crystal	symmetry	case	method	remark	result
Ga2In3N5	R3m	S_N center (site 3 of 5), 20% S	rVV10	-	theoretical gap between the highest occupied and lowest unoccupied levels 0.000 eV
AlHg2CuSe4	I-4	Ga_Al center, 1 in 4	TM	-	theoretical gap between the highest occupied and lowest unoccupied levels 0.000 eV
Na3POS3	Cmc2_1	H_i^× center, 32-atom cell	revPBE0	-	theoretical gap between the highest occupied and lowest unoccupied levels 2.221 eV; net spin magnetization integrated over the cell 1 μB; highest spin magnetic moment among all atomic sites 0.128 μB
MoWO6	Pm	Cl_O center (site 1 of 6), 1 in 24	DFT-LDA	-	theoretical gap between the highest occupied and lowest unoccupied levels 0.000 eV
Ga3AlPSb3	Amm2	Ge substituting for Sb (next to 4 Ga), 1 in 12	r²SCAN+SOC	-	theoretical gap between the highest occupied and lowest unoccupied levels 0.000 eV
α2-AlTi3	-	Nb_Al center, 1 in 6	r2SCAN meta-GGA	-	theoretical gap between the highest occupied and lowest unoccupied levels 0.000 eV
TiS2	-	Nb substituting for Ti in a sheet, 1 in 12	rev-vdW-DF2	-	theoretical gap between the highest occupied and lowest unoccupied levels 0.000 eV
Ag8SeTe3	P1	P_Te center (site 1 of 3), 1 in 6	BLYP	-	theoretical gap between the highest occupied and lowest unoccupied levels 0.000 eV
stannite SnCdCu2S4	-	Hg_Cd center, 1 in 4	DFT (PBEsol)	-	theoretical gap between the highest occupied and lowest unoccupied levels 0.033 eV
Ag2HgI4	I-4	neutral Ag vacancy (site 2 of 2), 35-atom cell	HSE06 hybrid DFT	-	theoretical gap between the highest occupied and lowest unoccupied levels 0.000 eV
GaIn6N7	I-4m2	As_N center (site 1 of 4), 14.3% As	HSE06 hybrid DFT	-	theoretical gap between the highest occupied and lowest unoccupied levels 0.000 eV
scheelite-type MoSrO4	I4_1/a	Ag_Mo center, 1 in 4	HSE06 hybrid DFT	-	theoretical gap between the highest occupied and lowest unoccupied levels 1.572 eV; net spin magnetization integrated over the cell 3 μB; highest spin magnetic moment among all atomic sites 0.730 μB
Ga3In5Te2Se6	P3m1	In_Se^× center (site 5 of 6), 48-atom cell	DFT-LDA	doubtful: the moment doesn't fit the electron count, so bands are partly filled on this k-mesh	theoretical gap between the highest occupied and lowest unoccupied levels 0.000 eV
In3Ga3As2Sb4	Pmm2	-	optB88-vdW	-	theoretical gap between the highest occupied and lowest unoccupied levels 0.000 eV
MgHg2Te3	P3m1	neutral Mg vacancy (site 1 of 2), 48-atom cell	PBEsol+D3(BJ)	-	theoretical gap between the highest occupied and lowest unoccupied levels 0.000 eV
SnGa2Te	I-42d	Cd_Ga center, 12.5% Cd	HSE06 hybrid DFT	-	theoretical gap between the highest occupied and lowest unoccupied levels 0.000 eV
Sn8Ge2S9Se	P1	-	HSE06 hybrid DFT	doubtful: the k-points may have missed a band edge, or a crossing of bands	theoretical gap between the highest occupied and lowest unoccupied levels 0.188 eV
AlBa3N3	P6_3/m	Al_i^× center, 42-atom cell	HSE06 hybrid DFT	-	theoretical gap between the highest occupied and lowest unoccupied levels 0.473 eV; net spin magnetization integrated over the cell 1 μB; highest spin magnetic moment among all atomic sites 0.079 μB
Ga2MgTe4	R-3m	I_Te center (3-fold site), 25% I	r2SCAN meta-GGA	-	theoretical gap between the highest occupied and lowest unoccupied levels 0.000 eV
Fe2CuInSe4	I-42m	Zn_In center, 1 in 4	r²SCAN+rVV10	-	theoretical gap between the highest occupied and lowest unoccupied levels 0.000 eV
Sn5Ge5Si6	P1	Sn_Ge^× center (site 1 of 5), 32-atom cell	DFT (PBEsol)	-	theoretical gap between the highest occupied and lowest unoccupied levels 0.000 eV
Ga3InPAs3	Amm2	-	DFT-LDA	-	theoretical gap between the highest occupied and lowest unoccupied levels 0.015 eV
Hf4S5Te3	Pm	Hf_i^× center, 24-atom cell	DFT-LDA	-	theoretical gap between the highest occupied and lowest unoccupied levels 0.000 eV
wurtz-stannite HgCu2SiSe4	-	Ti_Hg center, 1 in 4	HSE06 hybrid DFT	-	theoretical gap between the highest occupied and lowest unoccupied levels 0.862 eV; net spin magnetization integrated over the cell 2 μB; highest spin magnetic moment among all atomic sites 1.615 μB
CaCuW2O8	P-1	neutral O vacancy (site 3 of 4), 36-atom cell	HSEsol	-	theoretical gap between the highest occupied and lowest unoccupied levels 1.492 eV; net spin magnetization integrated over the cell 1 μB; highest spin magnetic moment among all atomic sites 0.749 μB
AlGa7N8	P3m1	C_N center (site 6 of 8), 4.17% C	r²SCAN+rVV10	-	theoretical gap between the highest occupied and lowest unoccupied levels 0.000 eV
Bi2Si3O9	P63/m	Pt substituting for Si, 1 in 6	BEEF-vdW	-	theoretical gap between the highest occupied and lowest unoccupied levels 0.362 eV
InSbSe2	R-3m	-	rev-vdW-DF2	-	theoretical gap between the highest occupied and lowest unoccupied levels 0.000 eV
Ag8Cd4Sn4Te15Se	Cm	-	GAM	-	theoretical gap between the highest occupied and lowest unoccupied levels 0.024 eV
MnB2GeO6	R-3	Si_B center, 1 in 8	GW (G₀W₀@r²SCAN)	-	theoretical gap between the highest occupied and lowest unoccupied levels 2.097 eV
Al3NP2	P-4m2	Si substituting for P (site 3 of 3), 1 in 16	HSE06 hybrid DFT	-	theoretical gap between the highest occupied and lowest unoccupied levels 0.000 eV; highest spin magnetic moment among all atomic sites 0.219 μB
PtLaSb	P6_3/mmc	-	HSE06 hybrid DFT	-	theoretical gap between the highest occupied and lowest unoccupied levels 0.049 eV